First-principles data

## cubic VMn in Pm-3m, (110)-oriented surface, 8.0 Å thin film
PBE results
remark: doubtful
work function Φ: 4.5 eV

## tungsten mononitride, thin film exposing the (11-20) face, approximately 7 Å thick
LDA results
work function Φ: 4.8 eV

## Cu3Al4 in C2/m, (100) surface, 8.8 Å film
PBE results
work function Φ: 4.3 eV

## elemental iron, thin film exposing the (001) face, approximately 14 Å thick
PBEsol results
remark: doubtful
work function Φ: 4.9 eV

## Ni2Ag3, thin film exposing the (100) face, about 8 Å thick, with magnesium in place of the outermost silver
r²SCAN results
work function Φ: 3.7 eV

## strontium, thin film exposing the (10-10) face, about 7 Å thick, with lanthanum in place of the outermost strontium
PBEsol results
work function Φ: 2.6 eV

## orthorhombic HfTi3N2 in Amm2, (010)-oriented surface, 13.9 Å thin film
PBE results
work function Φ: 3.6 eV

## orthorhombic InAl3 in Pmmm, (110)-oriented surface, 4.8 Å thin film
PBE results
work function Φ: 4.1 eV

## orthorhombic W2GeSi3 in Amm2, (010)-oriented surface, 4.6 Å thin film
PBEsol results
work function Φ: 4.6 eV

## cubic MgTiAgTl in F-43m, (110)-oriented surface, 7.2 Å thin film
r²SCAN results
work function Φ: 4.2 eV

## monoclinic InGaSb2 in Cm, (010)-oriented surface, 8.7 Å thin film
PBE results
work function Φ: 4.3 eV

## dicopper antimonide, thin film exposing the (100) face, about 8 Å thick, with manganese in place of the outermost copper
PBE results
work function Φ: 4.2 eV

## monoclinic RuNiGeSi in P21, (001)-oriented surface, 4.7 Å thin film
PBE results
work function Φ: 4.6 eV

## hexagonal Ni3Sn, (10-10)-oriented surface, 9.1 Å thin film
LDA results
work function Φ: 4.7 eV

## vanadium aluminium carbide MAX phase in P63/mmc, (10-10)-oriented surface, 10.0 Å thin film
r²SCAN results
work function Φ: 3.9 eV

## tetragonal RhCo4 in I4/m, (110)-oriented surface, 7.9 Å thin film
r²SCAN results
work function Φ: 4.3 eV

## orthorhombic MgCdZn2O4 in Amm2, (010)-oriented surface, 8.0 Å thin film
PW91 results
work function Φ: 5.1 eV

## orthorhombic VNbO4 in Imm2, (100)-oriented surface, 8.0 Å thin film
PBEsol results
work function Φ: 4.3 eV

## orthorhombic TiNbO4 in Cmmm, (100)-oriented surface, 13.2 Å thin film
PBEsol results
work function Φ: 4.8 eV

## CsCl-type RhIn in Pm-3m, (110)-oriented surface, 6.8 Å thin film
PBEsol results
work function Φ: 4.7 eV

## Janus PtSSe in P3m1, sheet, 5 layers
r²SCAN+rVV10 results
remark: doubtful
work function Φ: 4.5 eV

## MnFePdNi in Pmm2, (110) surface, 6.4 Å film
LDA results
work function Φ: 4.9 eV

## half-Heusler hafnium nickel stannide in F-43m, (110)-oriented surface, 6.5 Å thin film
r²SCAN results
work function Φ: 4.4 eV

## face-centered cubic iridium, (001)-oriented surface, 17.3 Å thin film
PBE+rVV10L results
work function Φ: 5.7 eV
lab value: work function = 5.67 eV (fcc, single crystal, (001) face)

## tetragonal InLiO in P4/mmm, (110)-oriented surface, 10.7 Å thin film
PW91 results
work function Φ: 4.1 eV

## B20 manganese silicide in P213, (001)-oriented surface, 6.8 Å thin film
PBE results
work function Φ: 4.3 eV

## CoPd, thin film exposing the (11-20) face, about 8 Å thick, with iron in place of the outermost palladium
PBE results
work function Φ: 4.0 eV

## Sr2AuC, thin film exposing the (001) face, about 10 Å thick, with aluminum in place of the outermost gold
PBEsol results
work function Φ: 2.4 eV

## vanadium(IV) sulfide, neutral missing S atom in a sheet, 36-atom host supercell
PBE results
remark: doubtful
work function Φ: 5.1 eV

## MnP-type CrP in Pnma, (100) surface, 10.6 Å film
r²SCAN results
remark: doubtful
work function Φ: 5.0 eV

## PbGeCSi in R3m, (11-20) surface, 5.7 Å film
PBEsol results
work function Φ: 4.6 eV

## orthorhombic Cu2Al3 in Immm, (001)-oriented surface, 20.8 Å thin film
PBEsol results
work function Φ: 4.2 eV